1. CaGeF₆ in R3̄, no. 148: PET-MAD-S 1.6 (machine-learned potential) compression modulus 14 GPa
2. Na₂HgSnCl₆ in R3, no. 146: PBEsol compression modulus 28 GPa